Relaxed structures from a DFT study of Mn substituting for Al at the coincidence interface of Al3Sc(111) with Si-terminated 3C-SiC(111)

They can include metastable forms and reference structures, such as a clean host or a free molecule. Learned potentials proposed many of the starting structures, and made any amorphous part.

A slab (Al71C52MnSc24Si52, net moment 3.1 μB), relaxed in r2SCAN with the first 42 atoms held:
200
Lattice="11.5584 0 0 -5.7792 10.0099 0 0 0 35.03" pbc="T T F"
Si 0.038 0.011 13.966
Si 3.166 0.738 13.956
Si 6.247 1.494 13.966
Si 9.35 2.297 14.007
Si 0.934 3.042 13.97
Si 4.047 3.822 13.999
Si 7.133 4.646 13.97
Si -1.353 5.386 13.966
Si 1.764 6.127 13.999
Si 4.901 6.952 13.999
Si -3.546 7.731 13.956
Si -0.467 8.432 13.956
Si 2.645 9.213 13.97
C 1.39 1.29 14.541
C 4.519 2.018 14.539
C -3.136 5.917 14.541
C -0.034 6.62 14.539
C 6.227 8.263 14.539
C -2.209 8.97 14.476
C 0.899 9.693 14.541
C 9.83 0.523 14.655
C 7.574 2.768 14.655
C -0.912 3.6 14.655
C 2.263 4.312 14.652
C 5.369 5.163 14.652
C 3.079 7.427 14.652
Al 4.756 1.57 16.538
Al -0.542 6.639 16.538
Al 6.497 8.692 16.538
Al 1.865 1.313 16.568
Al 10.68 1.352 16.554
Al 7.867 1.618 16.554
Al -2.055 3.921 16.554
Sc 6.381 3.928 16.563
Sc 0.688 4.052 16.563
Al -3.393 6.317 16.568
Sc 3.642 8.921 16.563
Al 0.681 9.271 16.568
Al 3.391 4.073 16.657
Al 5.011 6.259 16.657
Al 2.309 6.569 16.657
Sc -2.209 8.97 16.673
Si 3.124 0.758 6.498
Si 6.238 1.525 6.497
Si 9.356 2.296 6.505
Si 0.903 3.071 6.503
Si 4.009 3.841 6.5
Si 7.128 4.599 6.502
Si -1.32 5.377 6.502
Si 1.789 6.153 6.501
Si 4.908 6.91 6.5
Si -3.543 7.683 6.498
Si -0.434 8.456 6.501
Si 2.686 9.226 6.498
Si -5.762 9.995 6.501
C 9.798 0.501 7.078
C 1.346 1.277 7.076
C 4.457 2.045 7.072
C 7.576 2.803 7.077
C -0.875 3.586 7.081
C 2.233 4.359 7.08
C 5.351 5.114 7.079
C -3.101 5.888 7.077
C 0.011 6.665 7.079
C 3.132 7.429 7.076
C 6.238 8.199 7.076
C -2.212 8.973 7.071
C 0.904 9.736 7.072
Si 9.799 0.502 8.979
Si 1.347 1.278 8.979
Si 4.459 2.041 8.976
Si 7.572 2.804 8.979
Si -0.878 3.586 8.982
Si 2.235 4.358 8.982
Si 5.348 5.115 8.982
Si -3.103 5.889 8.979
Si 0.012 6.664 8.979
Si 3.133 7.429 8.98
Si 6.239 8.201 8.978
Si -2.21 8.972 8.972
Si 0.907 9.736 8.976
C 4.908 0.243 9.569
C 8.023 1.008 9.582
C -0.432 1.793 9.583
C 2.68 2.564 9.582
C 5.793 3.318 9.583
C 8.898 4.089 9.583
C 0.456 4.87 9.586
C 3.573 5.633 9.59
C 6.675 6.399 9.583
C -1.769 7.172 9.571
C 1.357 7.94 9.582
C 4.465 8.714 9.584
C -3.988 9.489 9.571
Si 4.91 0.235 11.463
Si 8.025 1.012 11.477
Si -0.434 1.792 11.477
Si 2.688 2.557 11.479
Si 5.795 3.31 11.479
Si 8.9 4.087 11.477
Si 0.447 4.87 11.481
Si 3.571 5.634 11.489
Si 6.677 6.408 11.48
Si -1.775 7.173 11.465
Si 1.348 7.937 11.479
Si 4.471 8.721 11.48
Si -3.982 9.493 11.464
C 0.017 0.01 12.07
C 3.135 0.768 12.054
C 6.256 1.513 12.07
C 9.35 2.297 12.102
C 0.894 3.084 12.084
C 4.023 3.842 12.098
C 7.117 4.591 12.084
C -1.341 5.368 12.07
C 1.794 6.138 12.099
C 4.896 6.921 12.099
C -3.556 7.69 12.055
C -0.426 8.444 12.054
C 2.701 9.226 12.084
Al 0.628 2.307 18.893
Sc 3.477 2.301 18.897
Al 6.431 2.309 18.889
Sc 9.351 2.298 18.924
Al 7.925 4.748 18.895
Al -0.739 4.821 18.886
Sc 6.506 7.218 18.895
Sc 0.731 7.384 18.898
Al 2.162 9.849 18.892
Al 5.023 9.772 18.887
Al 2.079 4.807 18.96
Al 5.035 4.755 18.96
Al -2.155 7.3 18.952
Al 3.601 7.341 18.96
Al -3.682 9.76 18.95
Al -0.786 9.853 18.951
Sc 0.669 0.624 21.25
Al 3.558 0.626 21.292
Sc 6.465 0.644 21.253
Al 9.355 0.622 21.281
Al -0.757 3.138 21.281
Al 2.106 3.135 21.28
Al 5.005 3.128 21.288
Al 7.9 3.134 21.281
Sc -2.194 5.626 21.252
Al 0.685 5.649 21.291
Sc 3.571 5.635 21.267
Al 6.469 5.614 21.28
Al -3.641 8.126 21.292
Al 5.029 8.129 21.29
Al -0.756 8.151 21.296
Al 2.141 8.153 21.282
Al -0.765 1.463 23.642
Al 2.123 1.461 23.644
Al 5.018 1.465 23.647
Al 7.907 1.469 23.639
Al -2.204 3.965 23.64
Al 3.571 3.965 23.641
Al -3.645 6.468 23.648
Al 2.131 6.471 23.646
Al 5.02 6.469 23.64
Al -5.096 8.97 23.643
Sc 0.682 3.965 23.652
Sc 6.463 3.968 23.653
Al -0.762 6.467 23.651
Sc -2.204 8.971 23.668
Al 0.684 8.982 23.651
Sc 3.573 8.975 23.653
Al 0.683 2.324 26.049
Sc 3.569 2.303 25.972
Al 6.459 2.329 26.044
Sc 9.351 2.3 25.975
Al -0.739 4.782 26.046
Al 2.101 4.782 26.05
Al 5.039 4.79 26.045
Al 7.88 4.789 26.046
Sc 0.688 7.303 25.986
Sc 6.459 7.306 25.973
Al 2.158 9.797 26.047
Al 4.999 9.795 26.046
Al -2.204 7.327 26.075
Al 3.577 7.339 26.05
Al -3.629 9.794 26.05
Al -0.779 9.796 26.074
Sc 0.694 0.625 28.338
Sc 6.486 0.663 28.35
Sc -2.222 5.6 28.35
Sc 3.575 5.635 28.335
Mn -0.774 8.147 28.436
Al 3.599 0.603 28.479
Al 9.38 0.616 28.496
Al -0.735 3.118 28.494
Al 2.109 3.143 28.505
Al 7.886 3.147 28.485
Al 5.042 3.164 28.483
Al 0.672 5.584 28.473
Al 6.45 5.603 28.487
Al -3.615 8.129 28.478
Al 2.168 8.177 28.471
Al 5.001 8.151 28.504

A slab (Al71C52MnSc24Si52, net moment 2.4 μB), relaxed in r2SCAN with the first 42 atoms held:
200
Lattice="11.5584 0 0 -5.7792 10.0099 0 0 0 35.03" pbc="T T F"
Si 0.038 0.011 13.966
Si 3.166 0.738 13.956
Si 6.247 1.494 13.966
Si 9.35 2.297 14.007
Si 0.934 3.042 13.97
Si 4.047 3.822 13.999
Si 7.133 4.646 13.97
Si -1.353 5.386 13.966
Si 1.764 6.127 13.999
Si 4.901 6.952 13.999
Si -3.546 7.731 13.956
Si -0.467 8.432 13.956
Si 2.645 9.213 13.97
C 1.39 1.29 14.541
C 4.519 2.018 14.539
C -3.136 5.917 14.541
C -0.034 6.62 14.539
C 6.227 8.263 14.539
C -2.209 8.97 14.476
C 0.899 9.693 14.541
C 9.83 0.523 14.655
C 7.574 2.768 14.655
C -0.912 3.6 14.655
C 2.263 4.312 14.652
C 5.369 5.163 14.652
C 3.079 7.427 14.652
Al 4.756 1.57 16.538
Al -0.542 6.639 16.538
Al 6.497 8.692 16.538
Al 1.865 1.313 16.568
Al 10.68 1.352 16.554
Al 7.867 1.618 16.554
Al -2.055 3.921 16.554
Sc 6.381 3.928 16.563
Sc 0.688 4.052 16.563
Al -3.393 6.317 16.568
Sc 3.642 8.921 16.563
Al 0.681 9.271 16.568
Al 3.391 4.073 16.657
Al 5.011 6.259 16.657
Al 2.309 6.569 16.657
Sc -2.209 8.97 16.673
Mn 5.34 5.117 4.738
Si 7.093 4.611 6.449
Si 4.91 6.886 6.449
Si 3.128 0.765 6.505
Si 6.233 1.54 6.496
Si 9.347 2.299 6.516
Si 0.902 3.075 6.518
Si 4.035 3.86 6.456
Si -1.326 5.379 6.507
Si 1.807 6.147 6.498
Si -3.549 7.677 6.502
Si -0.432 8.457 6.502
Si 2.688 9.219 6.508
Si -5.763 9.987 6.508
C 9.797 0.501 7.075
C 1.345 1.276 7.073
C 4.455 2.048 7.074
C 7.572 2.812 7.07
C -0.879 3.586 7.08
C 2.237 4.351 7.072
C -3.104 5.885 7.069
C 0.018 6.662 7.067
C 3.134 7.43 7.078
C 6.236 8.195 7.07
C -2.213 8.973 7.063
C 0.904 9.741 7.064
C 5.346 5.119 7.187
Si 9.798 0.5 8.98
Si 1.348 1.277 8.979
Si 4.46 2.045 8.975
Si 7.567 2.81 8.973
Si -0.88 3.587 8.982
Si 2.239 4.356 8.977
Si 5.346 5.117 9.016
Si -3.108 5.887 8.972
Si 0.014 6.663 8.973
Si 3.135 7.426 8.979
Si 6.239 8.194 8.973
Si -2.21 8.972 8.968
Si 0.906 9.738 8.972
C 4.908 0.243 9.567
C 8.023 1.01 9.579
C -0.432 1.792 9.583
C 2.681 2.563 9.583
C 5.793 3.313 9.601
C 8.896 4.089 9.582
C 0.456 4.87 9.583
C 3.564 5.635 9.608
C 6.68 6.402 9.6
C -1.769 7.171 9.566
C 1.357 7.941 9.58
C 4.466 8.713 9.584
C -3.988 9.488 9.569
Si 4.911 0.235 11.461
Si 8.024 1.012 11.474
Si -0.434 1.791 11.476
Si 2.689 2.558 11.478
Si 5.796 3.305 11.485
Si 8.898 4.088 11.476
Si 0.446 4.871 11.478
Si 3.566 5.635 11.494
Si 6.68 6.411 11.484
Si -1.775 7.174 11.461
Si 1.347 7.937 11.476
Si 4.472 8.72 11.478
Si -3.982 9.493 11.462
C 0.017 0.01 12.072
C 3.135 0.768 12.055
C 6.257 1.51 12.075
C 9.349 2.297 12.104
C 0.894 3.084 12.085
C 4.022 3.841 12.103
C 7.118 4.59 12.089
C -1.341 5.368 12.071
C 1.79 6.139 12.104
C 4.896 6.922 12.104
C -3.553 7.692 12.06
C -0.426 8.444 12.055
C 2.701 9.226 12.085
Al 0.628 2.307 18.891
Sc 3.477 2.3 18.895
Al 6.431 2.309 18.887
Sc 9.351 2.298 18.925
Al 7.925 4.747 18.893
Al -0.739 4.821 18.886
Sc 6.507 7.219 18.893
Al -2.154 7.298 18.95
Sc 0.732 7.383 18.9
Al -3.682 9.761 18.95
Al 2.162 9.849 18.891
Al 5.023 9.772 18.885
Al -0.784 9.854 18.949
Al 2.079 4.806 18.96
Al 5.036 4.755 18.961
Al 3.602 7.341 18.959
Sc 0.667 0.624 21.245
Al 3.559 0.628 21.29
Sc 6.465 0.642 21.252
Al 9.353 0.623 21.281
Al -0.759 3.138 21.282
Al 2.104 3.137 21.275
Al 5.007 3.128 21.283
Al 7.899 3.134 21.28
Sc -2.193 5.625 21.252
Sc 3.568 5.637 21.268
Al 6.47 5.613 21.275
Al 0.683 5.652 21.293
Al -3.642 8.125 21.29
Al 5.026 8.13 21.283
Al -0.756 8.15 21.297
Al 2.138 8.154 21.285
Al -0.769 1.464 23.642
Al 2.12 1.465 23.635
Al 5.028 1.458 23.648
Al 7.904 1.467 23.641
Al -2.204 3.967 23.641
Al 3.573 3.959 23.626
Al -3.634 6.462 23.649
Al 5.026 6.469 23.625
Al -5.102 8.97 23.632
Sc 0.68 3.969 23.652
Sc 6.466 3.966 23.654
Al -0.757 6.474 23.66
Al 2.126 6.473 23.66
Sc -2.209 8.974 23.661
Al 0.68 8.972 23.66
Sc 3.568 8.974 23.652
Sc 3.572 2.301 25.944
Sc 6.462 7.304 25.943
Al 0.681 2.344 26.05
Sc 9.348 2.302 25.976
Al 2.125 4.776 26.034
Al 5.05 4.784 26.029
Al 3.593 7.32 26.034
Al -3.657 9.811 26.029
Al 4.98 9.787 26.046
Al 6.462 2.322 26.06
Al -0.75 4.803 26.051
Al 7.888 4.79 26.062
Al -2.213 7.337 26.059
Sc 0.685 7.304 26.058
Al -0.793 9.799 26.059
Al 2.133 9.796 26.052
Sc 0.673 0.638 28.33
Sc 3.627 5.605 28.331
Sc 6.46 0.591 28.364
Al 0.766 5.452 28.427
Sc -2.171 5.66 28.365
Al 2.331 8.161 28.425
Al 9.357 0.634 28.51
Al 3.528 0.675 28.46
Al -0.761 3.128 28.508
Al 2.141 3.112 28.494
Al 5.081 3.122 28.475
Al 7.903 3.138 28.516
Al 6.507 5.591 28.48
Al 5.045 8.139 28.492
Al -3.712 8.156 28.459

A slab (Al71C52MnSc24Si52, net moment 8.7 μB), relaxed in r2SCAN with the first 42 atoms held:
200
Lattice="11.5584 0 0 -5.7792 10.0099 0 0 0 35.03" pbc="T T F"
Si 0.038 0.011 13.966
Si 3.166 0.738 13.956
Si 6.247 1.494 13.966
Si 9.35 2.297 14.007
Si 0.934 3.042 13.97
Si 4.047 3.822 13.999
Si 7.133 4.646 13.97
Si -1.353 5.386 13.966
Si 1.764 6.127 13.999
Si 4.901 6.952 13.999
Si -3.546 7.731 13.956
Si -0.467 8.432 13.956
Si 2.645 9.213 13.97
C 1.39 1.29 14.541
C 4.519 2.018 14.539
C -3.136 5.917 14.541
C -0.034 6.62 14.539
C 6.227 8.263 14.539
C -2.209 8.97 14.476
C 0.899 9.693 14.541
C 9.83 0.523 14.655
C 7.574 2.768 14.655
C -0.912 3.6 14.655
C 2.263 4.312 14.652
C 5.369 5.163 14.652
C 3.079 7.427 14.652
Al 4.756 1.57 16.538
Al -0.542 6.639 16.538
Al 6.497 8.692 16.538
Al 1.865 1.313 16.568
Al 10.68 1.352 16.554
Al 7.867 1.618 16.554
Al -2.055 3.921 16.554
Sc 6.381 3.928 16.563
Sc 0.688 4.052 16.563
Al -3.393 6.317 16.568
Sc 3.642 8.921 16.563
Al 0.681 9.271 16.568
Al 3.391 4.073 16.657
Al 5.011 6.259 16.657
Al 2.309 6.569 16.657
Sc -2.209 8.97 16.673
Si 3.125 0.759 6.491
Si 6.238 1.525 6.494
Si 9.35 2.297 6.496
Si 0.902 3.071 6.495
Si 4.013 3.837 6.494
Si 7.124 4.604 6.495
Si -1.321 5.378 6.494
Si 1.794 6.149 6.494
Si 4.905 6.915 6.494
Si -3.543 7.685 6.491
Si -0.428 8.457 6.491
Si 2.685 9.226 6.495
Si -5.763 9.998 6.494
C 9.797 0.5 7.078
C 1.347 1.274 7.076
C 4.458 2.041 7.075
C 7.57 2.808 7.078
C -0.877 3.583 7.078
C 2.236 4.353 7.08
C 5.347 5.118 7.08
C -3.101 5.888 7.076
C 0.015 6.661 7.076
C 3.129 7.429 7.08
C 6.238 8.199 7.076
C -2.209 8.97 7.069
C 0.907 9.739 7.076
Si 9.799 0.501 8.98
Si 1.348 1.276 8.979
Si 4.459 2.039 8.978
Si 7.57 2.806 8.98
Si -0.878 3.584 8.98
Si 2.235 4.355 8.982
Si 5.346 5.117 8.982
Si -3.102 5.888 8.979
Si 0.013 6.662 8.978
Si 3.131 7.429 8.982
Si 6.24 8.2 8.978
Si -2.209 8.97 8.971
Si 0.908 9.738 8.979
C 4.908 0.242 9.569
C 8.024 1.01 9.582
C -0.432 1.792 9.582
C 2.68 2.562 9.582
C 5.791 3.319 9.583
C 8.899 4.088 9.582
C 0.456 4.868 9.583
C 3.571 5.634 9.59
C 6.676 6.398 9.582
C -1.768 7.171 9.569
C 1.356 7.94 9.583
C 4.465 8.714 9.583
C -3.987 9.488 9.569
Si 4.91 0.235 11.464
Si 8.025 1.013 11.477
Si -0.434 1.792 11.477
Si 2.688 2.557 11.479
Si 5.794 3.31 11.48
Si 8.9 4.087 11.477
Si 0.447 4.87 11.48
Si 3.571 5.634 11.489
Si 6.677 6.407 11.479
Si -1.775 7.173 11.464
Si 1.348 7.937 11.48
Si 4.471 8.721 11.48
Si -3.982 9.493 11.464
C 0.017 0.01 12.069
C 3.135 0.768 12.053
C 6.256 1.513 12.069
C 9.35 2.297 12.101
C 0.894 3.084 12.083
C 4.023 3.842 12.098
C 7.117 4.591 12.083
C -1.341 5.368 12.069
C 1.793 6.138 12.098
C 4.897 6.921 12.098
C -3.556 7.689 12.053
C -0.426 8.444 12.053
C 2.701 9.227 12.083
Al 0.629 2.306 18.893
Sc 3.478 2.3 18.898
Al 6.432 2.309 18.889
Sc 9.351 2.298 18.927
Al 7.925 4.747 18.897
Al -0.737 4.821 18.888
Sc 6.507 7.218 18.895
Sc 0.731 7.384 18.899
Al 2.161 9.848 18.893
Al 5.023 9.772 18.887
Al 2.08 4.806 18.96
Al 5.036 4.754 18.96
Al -2.154 7.301 18.954
Al 3.601 7.34 18.96
Al -3.681 9.76 18.951
Al -0.785 9.853 18.953
Sc 0.667 0.624 21.25
Al 3.56 0.626 21.294
Sc 6.468 0.644 21.258
Al 9.354 0.625 21.284
Al -0.755 3.139 21.28
Al 2.109 3.135 21.282
Al 5.009 3.127 21.291
Al 7.901 3.129 21.288
Sc -2.194 5.624 21.252
Al 0.686 5.645 21.289
Sc 3.573 5.635 21.268
Al 6.47 5.612 21.281
Al -3.64 8.125 21.292
Al 5.035 8.124 21.283
Al -0.752 8.153 21.3
Al 2.14 8.154 21.284
Al -0.764 1.46 23.645
Al 2.128 1.459 23.644
Al -2.204 3.965 23.641
Al 3.575 3.961 23.643
Al -3.645 6.468 23.648
Al -0.76 6.472 23.644
Al 2.13 6.474 23.649
Al 5.024 6.464 23.644
Al -5.09 8.971 23.646
Sc 3.593 8.962 23.624
Al 7.903 1.442 23.69
Al 5.019 1.464 23.65
Sc 0.685 3.965 23.651
Sc 6.466 3.961 23.656
Sc -2.2 8.974 23.665
Al 0.703 8.995 23.696
Al 0.69 2.322 26.04
Sc 3.573 2.299 25.975
Sc 9.374 2.329 25.987
Al -0.738 4.789 26.037
Al 2.111 4.784 26.038
Al 5.048 4.784 26.049
Sc 0.667 7.271 25.985
Sc 6.461 7.306 25.975
Al 3.551 7.369 26.043
Al 4.954 9.795 26.042
Al 6.482 2.29 26.062
Al 7.874 4.789 26.05
Al -2.212 7.338 26.051
Al -3.622 9.789 26.052
Al -0.744 9.795 26.067
Mn 2.135 9.804 26.078
Sc 0.68 0.634 28.327
Sc -2.209 5.637 28.327
Sc 3.57 5.638 28.325
Sc 6.439 0.646 28.423
Al 9.346 0.598 28.436
Al 2.15 8.16 28.436
Al 3.556 0.601 28.489
Al 2.109 3.147 28.5
Al -0.736 3.153 28.492
Al 5.035 3.166 28.485
Al 7.872 3.158 28.501
Al 0.681 5.605 28.493
Al 6.457 5.62 28.499
Al -3.638 8.153 28.497
Al -0.797 8.157 28.502
Al 4.997 8.151 28.487

A slab (Al71C52MnSc24Si52, net moment 8.7 μB), relaxed in r2SCAN with the first 42 atoms held:
200
Lattice="11.5584 0 0 -5.7792 10.0099 0 0 0 35.03" pbc="T T F"
Si 0.038 0.011 13.966
Si 3.166 0.738 13.956
Si 6.247 1.494 13.966
Si 9.35 2.297 14.007
Si 0.934 3.042 13.97
Si 4.047 3.822 13.999
Si 7.133 4.646 13.97
Si -1.353 5.386 13.966
Si 1.764 6.127 13.999
Si 4.901 6.952 13.999
Si -3.546 7.731 13.956
Si -0.467 8.432 13.956
Si 2.645 9.213 13.97
C 1.39 1.29 14.541
C 4.519 2.018 14.539
C -3.136 5.917 14.541
C -0.034 6.62 14.539
C 6.227 8.263 14.539
C -2.209 8.97 14.476
C 0.899 9.693 14.541
C 9.83 0.523 14.655
C 7.574 2.768 14.655
C -0.912 3.6 14.655
C 2.263 4.312 14.652
C 5.369 5.163 14.652
C 3.079 7.427 14.652
Al 4.756 1.57 16.538
Al -0.542 6.639 16.538
Al 6.497 8.692 16.538
Al 1.865 1.313 16.568
Al 10.68 1.352 16.554
Al 7.867 1.618 16.554
Al -2.055 3.921 16.554
Sc 6.381 3.928 16.563
Sc 0.688 4.052 16.563
Al -3.393 6.317 16.568
Sc 3.642 8.921 16.563
Al 0.681 9.271 16.568
Al 3.391 4.073 16.657
Al 5.011 6.259 16.657
Al 2.309 6.569 16.657
Sc -2.209 8.97 16.673
Si 3.125 0.759 6.491
Si 6.238 1.525 6.494
Si 9.35 2.297 6.495
Si 0.903 3.071 6.495
Si 4.013 3.837 6.494
Si 7.124 4.604 6.495
Si -1.321 5.378 6.494
Si 1.794 6.149 6.494
Si 4.905 6.915 6.494
Si -3.543 7.685 6.491
Si -0.428 8.457 6.491
Si 2.685 9.226 6.495
Si -5.763 9.998 6.494
C 9.798 0.501 7.077
C 1.347 1.275 7.076
C 4.458 2.041 7.075
C 7.57 2.808 7.077
C -0.877 3.583 7.077
C 2.236 4.353 7.079
C 5.347 5.118 7.079
C -3.101 5.888 7.076
C 0.015 6.662 7.075
C 3.129 7.429 7.079
C 6.239 8.199 7.075
C -2.208 8.97 7.068
C 0.907 9.739 7.076
Si 9.799 0.501 8.979
Si 1.348 1.276 8.978
Si 4.459 2.039 8.977
Si 7.57 2.806 8.979
Si -0.878 3.584 8.979
Si 2.236 4.355 8.982
Si 5.346 5.117 8.982
Si -3.102 5.888 8.978
Si 0.014 6.662 8.977
Si 3.131 7.429 8.982
Si 6.24 8.2 8.978
Si -2.209 8.97 8.971
Si 0.908 9.738 8.978
C 4.908 0.242 9.569
C 8.024 1.011 9.581
C -0.432 1.792 9.581
C 2.68 2.562 9.582
C 5.791 3.319 9.583
C 8.899 4.088 9.581
C 0.456 4.868 9.583
C 3.571 5.633 9.59
C 6.676 6.398 9.582
C -1.768 7.171 9.569
C 1.356 7.94 9.582
C 4.465 8.714 9.583
C -3.987 9.488 9.569
Si 4.91 0.235 11.464
Si 8.025 1.013 11.477
Si -0.433 1.792 11.477
Si 2.688 2.557 11.479
Si 5.794 3.31 11.48
Si 8.9 4.087 11.477
Si 0.447 4.87 11.48
Si 3.571 5.634 11.489
Si 6.677 6.407 11.479
Si -1.775 7.173 11.464
Si 1.348 7.937 11.479
Si 4.472 8.721 11.48
Si -3.982 9.493 11.464
C 0.017 0.01 12.069
C 3.135 0.768 12.053
C 6.256 1.513 12.069
C 9.35 2.297 12.101
C 0.894 3.084 12.083
C 4.023 3.842 12.098
C 7.117 4.591 12.083
C -1.341 5.368 12.069
C 1.793 6.138 12.098
C 4.897 6.921 12.098
C -3.556 7.689 12.053
C -0.426 8.444 12.053
C 2.701 9.227 12.083
Al 0.628 2.307 18.893
Sc 3.477 2.301 18.897
Al 6.431 2.309 18.889
Sc 9.351 2.298 18.925
Al 7.925 4.748 18.895
Al -0.739 4.821 18.886
Sc 6.506 7.218 18.895
Sc 0.731 7.384 18.898
Al 2.162 9.849 18.892
Al 5.023 9.772 18.887
Al 2.079 4.807 18.96
Al 5.035 4.755 18.96
Al -2.154 7.3 18.952
Al 3.601 7.342 18.96
Al -3.681 9.76 18.951
Al -0.786 9.853 18.951
Sc 0.669 0.624 21.25
Al 3.559 0.626 21.292
Sc 6.465 0.644 21.253
Al 9.355 0.622 21.281
Al -0.757 3.138 21.281
Al 2.106 3.135 21.28
Al 5.005 3.128 21.288
Al 7.9 3.134 21.281
Sc -2.194 5.625 21.252
Al 0.685 5.649 21.291
Sc 3.572 5.635 21.267
Al 6.469 5.614 21.28
Al -3.64 8.126 21.292
Al 5.029 8.129 21.29
Al -0.756 8.15 21.296
Al 2.141 8.153 21.282
Al -0.765 1.462 23.642
Al 2.123 1.461 23.644
Al 5.018 1.465 23.647
Al 7.907 1.469 23.639
Al -2.204 3.964 23.64
Al 3.571 3.965 23.641
Al -3.645 6.468 23.648
Al 2.131 6.471 23.646
Al 5.02 6.47 23.64
Al -5.096 8.97 23.643
Sc 0.682 3.964 23.653
Sc 6.463 3.968 23.653
Al -0.762 6.467 23.651
Sc -2.204 8.971 23.668
Al 0.684 8.982 23.652
Sc 3.573 8.975 23.653
Al 0.684 2.324 26.049
Sc 3.57 2.303 25.972
Al 6.46 2.329 26.044
Sc 9.352 2.3 25.975
Al -0.739 4.782 26.046
Al 2.101 4.782 26.05
Al 5.039 4.791 26.045
Al 7.88 4.789 26.046
Sc 0.687 7.304 25.986
Sc 6.459 7.306 25.973
Al 2.158 9.797 26.048
Al 4.999 9.795 26.046
Al -2.204 7.327 26.075
Al 3.577 7.338 26.05
Al -3.628 9.794 26.05
Al -0.779 9.796 26.074
Sc 0.695 0.624 28.338
Sc -2.222 5.601 28.35
Sc 3.575 5.635 28.335
Sc 6.487 0.663 28.35
Mn -0.774 8.147 28.437
Al 3.6 0.603 28.478
Al 9.38 0.616 28.497
Al -0.735 3.118 28.495
Al 2.108 3.142 28.505
Al 7.887 3.148 28.484
Al 5.042 3.163 28.483
Al 0.672 5.583 28.472
Al 6.45 5.604 28.487
Al -3.615 8.129 28.478
Al 2.169 8.177 28.47
Al 5.001 8.151 28.504
